Simulation summary

Task: estimate the PBEsol on r2SCAN+rVV10 geometries result for rutile TiO2 with 2 Al for Ti and 1 O vacancy in 16 formula units (lowest arrangement found, (110) film strained 50% of the way to the lattice of SnO2, space group Cm, the ideal rutile cell's axes a ≤ b) (remark: not checked against measurements; the rutile cell can't hold a distortion that may lower it; for one orientation of the dopants).
Answer: average Born effective charge of O along the a axis -2.70 e, site-averaged b-axis Born effective charge of oxygen -2.70 e and mean Z*_cc(O) -3.12 e

Q: What does HSE06 on r2SCAN geometries give for a Zn atom (bonded to 4 O and 1 H; to 4 O without the defect; 2.18 Å from the defect) at an O vacancy holding one H (charge -1; as H on metal; the missing O was bonded to 1 In, 1 Ga and 2 Zn; nearest metals Ga at 1.2 Å, Ga at 1.7 Å, Ga at 2.8 Å, Zn at 3.0 Å and In at 3.3 Å) in a-InGaZnO4 (cooling rate 3 K/ps) (remark: such values missed their lab check; a learned potential made the glass; it may ionize in a larger cell; metals trap two of the electrons, and in HSE06 such forms are almost never as stable as charge +1)?
A: The ⁶⁷Zn C_Q is -37.7 MHz.

Q: What does HSE06 give for a Li–Al defect pair (Li_i–Al_Hf) in monoclinic HfO2 (global-minimum configuration found for each charge state) (remark: not checked against measurements)?
A: The lowest eigenvalue of the elastic dipole tensor in charge state 0 (positive for lattice expansion) is -13.6 eV, the median of the three elastic dipole tensor eigenvalues for the defect with charge 0 (positive when the crystal tends to expand) is -1.9 eV and the highest principal component of the elastic dipole tensor, P_max (charge state 0, positive for expansion of the host) is 0.0 eV.

Q: What does PBEsol + Boltzmann transport with a constant relaxation time give for MoSi2-type Zr2Pd [I4/mmm] (r2SCAN structure) (remark: the same calculation in r2SCAN missed its lab check on Hall coefficients for a constant mean free path)?
A: The ordinary low-field Hall coefficient R_H for B ∥ a at 295 K (negative for electrons) is 1.67 ×10⁻¹⁰ m³/C, the low-field ordinary Hall coefficient R_H at 295 K for B ∥ c is -2.22 ×10⁻¹⁰ m³/C and the orientation-averaged normal Hall coefficient at 295 K (low field, negative for n-type conduction) is 0.371 ×10⁻¹⁰ m³/C.

Task: estimate the PBE0-D3(BJ)//ωB97X-D3(BJ) result for the gas-phase dissociative electron attachment e⁻ + CoCp(NH3) → Co(NH3) + Cp⁻ (remark: not checked against measurements; a ground state's spin is unsure).
Answer: minimum energy thermochemically required for the reaction at 0 K 1.65 eV

Q: What does PBEsol ΔSCF on r2SCAN+rVV10 geometries give for a Cl atom (in Cl4Nb; bonded to Nb, and to Al of the surface; one of 2 alike) of reacted NbCl5 (split into Cl4Nb (on Al and O) and Cl (on Al)) on bare, unpassivated (0001) surface of the α polymorph of Al2O3 (surface concentration Γ = 0.73 nm⁻²) (remark: its lab check passed, but had no case like this; other products may be lower)?
A: The Cl 2p3/2 XPS peak position on a binding-energy scale zeroed at the adsorbate-free surface's vacuum level and calibrated with one measured line is 204.49 eV.

Q: What does transition-state theory on r2SCAN-D4//PBE0-D3(BJ) give for the gas-phase reaction WH6 + H2O → WH5(OH) + H2 (remark: not checked against measurements; the reactants first form a complex; the barrier from the reactants' complex may be much higher)?
A: The log10 of the reaction frequency per molecule (s⁻¹) in 100 Pa of co-reactant at 300 °C is 6.7 and the log10 of the reaction frequency per molecule (s⁻¹) in 100 Pa of co-reactant at 400 °C is 6.2.

Task: estimate the r2SCAN result for an O atom (bonded to 2 In and 2 Zn; to 2 In and 3 Zn without the defect; 2.45 Å from the defect) at interstitial H (charge -1; as H on metal; nearest metals Zn at 1.7 Å, In at 1.8 Å, Zn at 2.5 Å, In at 2.8 Å and Zn at 3.3 Å) in amorphous oxide of In and Zn in the atomic ratio 1:1 (remark: such values missed their lab check; a learned potential made the glass; usually not the lowest form at this charge).
Answer: ¹⁷O QCC (C_Q) -3.44 MHz and EFG tensor asymmetry 0.36

Q: What does optB88-vdW//rev-vdW-DF2 give for the reaction SiHCl2* → SiCl2* + H* on Ni(111) (remark: not checked against measurements)?
A: The ΔE of reaction with adsorbates at infinite separation is -0.61 eV.

Task: estimate the r2SCAN result for cubic Li2Ca intermetallic [Fd-3m] (r2SCAN-relaxed structure).
Answer: areal ballistic conductance for transport normal to the (001) plane 0.676 ×10¹⁵ S/m², areal ballistic conductance for transport normal to the (110) plane 0.678 ×10¹⁵ S/m² and areal ballistic conductance for transport normal to the (111) plane 0.663 ×10¹⁵ S/m²

Task: estimate the RPBE//r2SCAN+rVV10 result for the removal of one surface atom as SiCl4(g) on rearranged form of α-cristobalite SiO2(101) with NH2, after replacing 3.7 NH2 per nm² by Cl (1.63 nm² cell) (remark: not checked against measurements; an upper bound; the surface is metastable, as it has a lower form).
Answer: energy required for removal at the least strongly held site found, any ligands being taken from the surface 11.29 eV

Q: What does LAK on r2SCAN geometries give for an H atom (neighbours Zn at 1.71 Å (which has 3 O), In at 1.80 Å (5 O); nearest O at 2.51 and 2.54 Å; H at 2.09 Å) at an O vacancy holding two H (charge 0; as two H on metals; the missing O was bonded to 3 In and 1 Zn; nearest metals In at 2.1 Å, Zn at 2.1 Å, In at 2.2 Å, In at 2.6 Å and Zn at 2.9 Å) in amorphous oxide of In and Zn in the atomic ratio 1:3 (remark: such values missed their lab check, which had only other elements; a learned potential made the glass)?
A: The C_Q (e²qQ/h) of ²H is 0.072 MHz and the EFG tensor asymmetry is 0.24.

Task: estimate the r2SCAN+rVV10//rev-vdW-DF2 result for the reaction cyclo[CH2CH2CHCHCH]* → CpH* + H* on Ni/Si-terminated NiSi(010) (axes b < a < c) (remark: not checked against measurements).
Answer: ΔE of reaction with adsorbates at infinite separation -0.48 eV

Task: estimate the r2SCAN on r2SCAN+rVV10 geometries result for a surface N atom (bonded to 2 H and Si, and to Hf of the adsorbate; donating an H bond to N; level with the adsorbate-free surface's top heavy atom) beside the adsorbed product of the step Hf-N-H* + SiH2I2 → Hf-N-SiH2I* + HI (earlier: HfCl4 binds at N-H and loses Cl as HCl, then NH3 replaces the grafted group's Cl with NH2, releasing HCl (three times)) on (0001) surface of β-Si3N4 with NH2 and NH coverages of 6.0 and 6.0 nm⁻² (surface concentration Γ = 0.67 nm⁻²) (remark: the product may have lower forms).
Answer: ground-state Bader charge of N -1.66 e and Bader charge of N with the core hole (hole charge included) -1.45 e

Q: What does r2SCAN+rVV10 on rev-vdW-DF2 geometries give for an ordered monolayer of the thiol C12H10S (R-SH → RS* + ½ H2, R = biphenyl-4-yl) on bare (111)-oriented silver surface (molecular coverage 3.97 nm⁻², 2 per periodic cell) (remark: not checked against measurements)?
A: The work function Φ of the uncoated substrate is 4.55 eV.

Q: What does harmonic transition-state theory on r2SCAN+rVV10//rev-vdW-DF2 give for CCCCC* formation from the C5* ring on Ru(0001) (ring-C5: a ring of bare carbon atoms) (remark: the same calculation in rev-vdW-DF2 missed its lab check on barriers)?
A: The log10(k_1/s⁻¹), forward step, T = 200 °C is 9.6, the log10(k_1/s⁻¹), forward step, T = 300 °C is 10.2, the log10(k_1/s⁻¹), forward step, T = 400 °C is 10.7 and the decadic logarithm of the backward rate coefficient in s⁻¹ at 300 °C is -5.2.

Q: What does HSE06 on r2SCAN+rVV10 geometries give for a free-standing (100) slab of antipolar orthorhombic (Pbca) ZrO2 with 6 cation layers (1 oxygen per 27 Å² of each face exchanged for 2 chlorine apiece, indices for lattice parameters 10.1, 5.3 and 5.1 Å) (remark: not checked against measurements; the k-mesh can miss a band edge)?
A: The χ (bulk CBM, two-surface average) is 4.32 eV.

Q: What does RPBE give for Ag at the coincidence interface of Cu(111) with Ta-terminated WC-type TaN(0001) (one solute atom per 0.66 nm², matched at 4:3 surface cells, rotated by 30°, TaN strained by -0.6% and -0.6%) (remark: not checked against measurements; an idealized interface, with no sites tried inside the TaN)?
A: The min E_seg vs. substitutional solute in bulk Cu (E_seg < 0: segregation favored) is -0.09 eV.

Task: estimate the r2SCAN+rVV10 with PBEsol's Born charges and ε∞ result for rutile TiO2 with 4 Ti replaced by Mg and 8 by Ta in a supercell of 12 formula units (lowest arrangement found, stress-free, space group P42/mnm, the ideal rutile cell's axes a ≤ b, single domain at 0 K and fixed strain) (remark: this method missed its lab check; undoped rutile TiO2 comes out much too soft).
Answer: large-signal ε_r (E ∥ c, ±1 MV/cm) 30.7, field-induced polarization at 1 MV/cm along the c axis 2.63 μC cm⁻² and c-axis energy storage density (ESD) at 1 MV/cm 1.32 J/cm³

Task: estimate the HSE06 result for V_O + H near the interface of a-Al2O3 on bixbyite In2O3(001) (4.7 Å deep in bixbyite-phase In2O3, relative to interface 1) (remark: one site in one model; the passivant doesn't stay bonded at the defect; its depth differs with its charge; not checked against measurements).
Answer: binding energy (positive if bound) relative to interstitial H 7.3 Å into the bixbyite In2O3 (Fermi level at the VBM of bixbyite In2O3) -0.46 eV and binding energy (positive if bound) relative to interstitial H 7.3 Å into the bixbyite In2O3 (Fermi level at mid-gap of bixbyite In2O3) -0.46 eV

Task: estimate the B3LYP-D4/C-PCM result for the third transition state in the aqueous cleavage of the Si-N bond of Si(OSiH3)(NH2)2-NHSiH3 (a cluster model of silicon oxynitride) by F⁻ (3 further explicit waters, etchant at 1 mol/L, associative path; at this point: Si-N breaks).
Answer: silicon–nitrogen separation along the bond to the leaving group 3.033 angstrom and magnitude of the imaginary wavenumber 40 cm^-1

Task: estimate the r2SCAN on r2SCAN+rVV10 geometries result for a free-standing (100) film of 8 cation layers cut from anatase (I41/amd) TiO2 (2×1 cell, with 4 HF taken up on each face per 72 Å² cell) (remark: not checked against measurements; sensitive to the arrangement of H).
Answer: magnitude of the vacuum-level offset between the two faces 0.00 eV

Task: estimate the ωB97X-D3(BJ) result for the gas-phase abstraction Ru(dmpd)2 + H → Ru(CH3C(CH2)CHC(CH2)CH2)(dmpd) + H2 (dmpd: 2,4-dimethylpentadienyl).
Answer: internuclear separation of the reacting C–H bond in the first reactant 1.10 angstrom, Mayer bond order in reactant 1 of the C–H bond involved in the reaction 0.95, Hirshfeld stockholder charge of the first reactant's ruthenium atom 0.38 e and q(C) at the reaction center of reactant 1 (Hirshfeld) -0.11 e

Q: What does HSE06//r2SCAN+rVV10 give for S-exchanged, initially bare w-ZnO(10-10) (0.7 O nm⁻² replaced) (periodic surface cell, 1.34 nm² in area)?
A: The shift of the vacuum level from the unmodified surface, relative to the potential deep in the slab is 0.13 eV.